- Zr₂TiBi (Cmcm), -0.75% uniaxial strain along [001]: PBEsol electronic DOS in a window of about ±0.2 eV centered on the Fermi energy 1.107 states/eV per atom, E(ε) − E(0) 0.265 meV/atom, uniaxial stress (tension positive) -0.430 GPa
- TiZrNbN₂ (R3m): BEEF-vdW electronic DOS in a window of about ±0.2 eV centered on the Fermi energy 0.430 states/eV per atom
- Sc₄CoAg₃ (P4/mmm), +2.4% uniaxial strain along [001]: PBEsol electronic DOS in a window of about ±0.2 eV centered on the Fermi energy 0.874 states/eV per atom, spin polarization ratio near the Fermi energy -2.76 %, largest local magnetic moment (spin contribution) 0.625 μ_B, magnetocrystalline anisotropy per atom (positive favours an easy axis over an easy plane) -0.003 meV/atom, magnetocrystalline anisotropy energy density (positive for an easy axis) -0.028 MJ/m³, orbital contribution to the magnetic moment of the most magnetic element 0.037 μ_B
- Sr₂InAg₄Ga₃ (P-4m2): LDA electronic DOS in a window of about ±0.2 eV centered on the Fermi energy 0.483 states/eV per atom
- Cu₂PbAs₂ (I-42d): OFR2 electronic DOS in a window of about ±0.2 eV centered on the Fermi energy 0.372 states/eV per atom
- MnFePdNi (P2/m): optB88-vdW (remark: not the ground state) electronic DOS in a window of about ±0.2 eV centered on the Fermi energy 0.888 states/eV per atom, mean Fermi velocity ⟨vF⟩ 3.092 10⁵ m/s, spin polarization ratio near the Fermi energy -46.66 %, largest local magnetic moment (spin contribution) 3.328 μ_B
- FePt3 (I4/mmm), +1.5% biaxial strain in the (001) plane: HSE12s electronic DOS in a window of about ±0.2 eV centered on the Fermi energy 0.536 states/eV per atom, spin polarization ratio near the Fermi energy -50.28 %, largest local magnetic moment (spin contribution) 3.915 μ_B [experimental value: unstrained FePt3 (phase not stated): ordered moment = 3.3 μB (for Fe)]
- A15 Nb3Si (Pm-3n), +1.2% biaxial strain in the (111) plane: vdW-DF2 electronic DOS in a window of about ±0.2 eV centered on the Fermi energy 1.376 states/eV per atom
- CuGeSbSe (R3m): PBEsol electronic DOS in a window of about ±0.2 eV centered on the Fermi energy 0.133 states/eV per atom
- Mg₄LaAl₃ (P4/mmm), -1% biaxial strain in the (100) plane: TM electronic DOS in a window of about ±0.2 eV centered on the Fermi energy 0.371 states/eV per atom, avg. in-plane stress (+ = tension) -0.945 GPa
- SbSe2 (P-3m1): rev-vdW-DF2 electronic DOS in a window of about ±0.2 eV centered on the Fermi energy 0.607 states/eV per atom, mean Fermi velocity ⟨vF⟩ 5.410 10⁵ m/s, energy relative to the C2/m phase 55.61 meV/atom
- Cu3Au-type Pt₃Sn, +1.8% shear strain between [110] and [001]: LDA electronic DOS in a window of about ±0.2 eV centered on the Fermi energy 0.302 states/eV per atom, mean Fermi velocity ⟨vF⟩ 3.117 10⁵ m/s, E(ε) − E(0) 1.233 meV/atom, τ_shear 1.428 GPa
- TiNbRu₃Al₃ (Pmm2): OFR2 electronic DOS in a window of about ±0.2 eV centered on the Fermi energy 0.717 states/eV per atom
- TiGaF₆ (R-3): LDA electronic DOS in a window of about ±0.2 eV centered on the Fermi energy 0.925 states/eV per atom, spin polarization ratio near the Fermi energy 99.99 %, largest local magnetic moment (spin contribution) 0.792 μ_B
- In₂Cu₃SnSb₃ (Cm), +1.5% uniaxial strain along [010]: r²SCAN (remark: doubtful) electronic DOS in a window of about ±0.2 eV centered on the Fermi energy 0.433 states/eV per atom
- LuFeGa₅ (P4/mmm): OFR2 electronic DOS in a window of about ±0.2 eV centered on the Fermi energy 0.428 states/eV per atom